Relaxed structures from a DFT study of these cases:
- Sr5Hf4O13 (Cmc21)
- Ruddlesden-Popper Sr5Hf4O13; stress-free
- perovskite SrHfO3; stress-free
- rock-salt SrO; stress-free

They can include metastable forms, forms that only their symmetry keeps from distorting, and reference structures, such as a clean host or a free molecule. Many lattices were held, and may come from another functional. Learned potentials proposed many of the starting structures, and made any amorphous part.

A crystal, started in the Ruddlesden–Popper n = 4 structure (Sr5Hf4O13), loosely relaxed in PBEsol with the lattice free:
{"group": "Cc", "cell": {"a": 37.038, "b": 5.769, "c": 5.769, "beta": 90.43}, "sites": [["Hf", "4a", 0.0825, 0.2492, 0.5067], ["Hf", "4a", 0.193, 0.251, 0.498], ["Hf", "4a", 0.3028, 0.2499, 0.5064], ["Hf", "4a", 0.4132, 0.2484, 0.5113], ["O", "4a", 0.0275, 0.31, 0.4814], ["O", "4a", 0.0762, 0.0338, 0.7866], ["O", "4a", 0.0899, 0.4682, 0.2211], ["O", "4a", 0.1381, 0.1839, 0.4978], ["O", "4a", 0.1852, 0.4656, 0.7846], ["O", "4a", 0.2008, 0.0357, 0.2149], ["O", "4a", 0.2479, 0.3215, 0.5219], ["O", "4a", 0.2945, 0.0354, 0.2205], ["O", "4a", 0.311, 0.4652, 0.7919], ["O", "4a", 0.3576, 0.1793, 0.4927], ["O", "4a", 0.4051, 0.4668, 0.7951], ["O", "4a", 0.4199, 0.0336, 0.2285], ["O", "4a", 0.4681, 0.3113, 0.5304], ["Sr", "4a", 0.0325, 0.2614, 0.0263], ["Sr", "4a", 0.1384, 0.2501, 0.0068], ["Sr", "4a", 0.2478, 0.2451, 0.9743], ["Sr", "4a", 0.3574, 0.2546, 0.0372], ["Sr", "4a", 0.4632, 0.2614, 0.9896]]}

A crystal, started in the Ruddlesden–Popper n = 4 structure (Sr5Hf4O13), loosely relaxed in PBEsol with the lattice free:
{"group": "C2/c", "cell": {"a": 37.036, "b": 5.771, "c": 5.768, "beta": 90.21}, "sites": [["Hf", "8f", 0.055, 0.2494, 0.7584], ["Hf", "8f", 0.1653, 0.2486, 0.7565], ["O", "4e", 0, 0.319, 0.75], ["O", "8f", 0.0472, 0.0323, 0.4726], ["O", "8f", 0.0629, 0.4663, 0.0395], ["O", "8f", 0.1098, 0.1804, 0.7383], ["O", "8f", 0.1573, 0.4662, 0.041], ["O", "8f", 0.172, 0.0338, 0.4732], ["O", "8f", 0.2202, 0.3118, 0.774], ["Sr", "4e", 0, 0.2486, 0.25], ["Sr", "8f", 0.1094, 0.2542, 0.2846], ["Sr", "8f", 0.2154, 0.2612, 0.2335]]}

A crystal, started in the Ruddlesden–Popper n = 4 structure (Sr5Hf4O13), relaxed in PBEsol with the lattice free:
{"group": "Cmc2_1", "cell": {"a": 37.015, "b": 5.757, "c": 5.776}, "sites": [["Hf", "8b", 0.055, 0.2499, 0.9968], ["Hf", "8b", 0.1653, 0.2514, 0.9955], ["O", "4a", 0, 0.1774, 0.0143], ["O", "8b", 0.0466, 0.4651, 0.7118], ["O", "8b", 0.0632, 0.0346, 0.2814], ["O", "8b", 0.1098, 0.3209, 0.9801], ["O", "8b", 0.1572, 0.0338, 0.2805], ["O", "8b", 0.1722, 0.4647, 0.7113], ["O", "8b", 0.2203, 0.1881, 0.0158], ["Sr", "4a", 0, 0.2557, 0.4676], ["Sr", "8b", 0.1095, 0.245, 0.5254], ["Sr", "8b", 0.2156, 0.2401, 0.4684]]}

A crystal, started in the Ruddlesden–Popper n = 4 structure (Sr5Hf4O13), relaxed in r2SCAN+rVV10 with the lattice free:
{"group": "Cmc2_1", "cell": {"a": 37.119, "b": 5.767, "c": 5.77}, "sites": [["Hf", "8b", 0.0549, 0.2499, 0.9965], ["Hf", "8b", 0.1651, 0.2514, 0.996], ["O", "4a", 0, 0.1812, 0.0116], ["O", "8b", 0.0471, 0.4658, 0.7122], ["O", "8b", 0.0627, 0.0339, 0.2806], ["O", "8b", 0.1097, 0.3167, 0.9826], ["O", "8b", 0.1575, 0.0319, 0.2786], ["O", "8b", 0.1714, 0.4669, 0.7135], ["O", "8b", 0.2202, 0.1929, 0.0114], ["Sr", "4a", 0, 0.2546, 0.4705], ["Sr", "8b", 0.1094, 0.2461, 0.5217], ["Sr", "8b", 0.2154, 0.2406, 0.4737]]}

A crystal, started in the Ruddlesden–Popper n = 4 structure (Sr5Hf4O13), relaxed in LDA with the lattice free:
{"group": "Cmc2_1", "cell": {"a": 36.686, "b": 5.705, "c": 5.729}, "sites": [["Hf", "8b", 0.055, 0.2499, 0.9968], ["Hf", "8b", 0.1653, 0.2514, 0.9956], ["O", "4a", 0, 0.1746, 0.0157], ["O", "8b", 0.0463, 0.4637, 0.7105], ["O", "8b", 0.0636, 0.0359, 0.2827], ["O", "8b", 0.1098, 0.3236, 0.979], ["O", "8b", 0.1569, 0.0353, 0.2819], ["O", "8b", 0.1724, 0.4629, 0.7095], ["O", "8b", 0.2204, 0.1864, 0.0171], ["Sr", "4a", 0, 0.2564, 0.4653], ["Sr", "8b", 0.1096, 0.2443, 0.5278], ["Sr", "8b", 0.2157, 0.2407, 0.4664]]}
